Simulation summary

Ca$_{4}$Sn$_{3}$GeN$_{8}$ in R$\bar{3}$m, neutral N vacancy (V$_\text{N}$) (next to 3 Ca and 3 Sn), 32-atom cell, from the pure elements by SevenNet-l3i5 (machine-learned potential) -> ΔE$_{f}$ 2.17 eV
Ta3NbV2C6 in P4mm, Ti substituting for V (site 1 of 2), 1 in 8 by r2SCAN meta-GGA -> substitution energy E$_{sub}$ -1.37 eV
Ti5Mn3In in Imm2 by BEEF-vdW -> near-Fermi-level density of states (DOS, window half-width ≈ 0.4 eV) 1.005 states/eV per atom
Hf$_{3}$Zr$_{3}$RhSb$_{2}$ in P31m, substitutional Sc on the Hf site (Sc$_\text{Hf}$), 1 in 9 by r2SCAN meta-GGA -> near-Fermi-level density of states (DOS, window half-width ≈ 0.4 eV) 0.716 states/eV per atom